First-principles data

Calculations on Al substituting for Si at the coincidence interface of B20 CoSi(001) with Ti-terminated TiN(111) (A = 1.15 nm² per solute, coincidence lattice of 6:15 surface meshes, azimuthal rotation 0°, TiN strained by 1.5% and -2.4%) with r²SCAN (remark: not checked against measurements; an idealized interface, with no sites tried inside the TiN; the host has moments that may be an artifact; the interface was relaxed in a higher electronic state) yield a segregation energy from a substitutional site in bulk CoSi (negative if bound) (most stable site) of -0.20 eV.